{"compound": "Cd2Hg3ZnS6", "space_group": "P3m1", "method": "WC", "remark": "doubtful: the gap is so narrow that the bands may be crossed or inverted", "theoretical electronic band gap [eV]": 0.1}
{"compound": "Sc6PtS2", "space_group": "P-62m", "method": "PET-OMAD-S (machine-learned potential)", "elastic modulus C44 [GPa]": 62.42, "Poisson's ratio (Hill)": 0.286, "v_L (polycrystal) [km/s]": 5.128, "aggregate shear-wave velocity V_S [km/s]": 2.806, "Debye temperature derived from elastic moduli [K]": 352.7}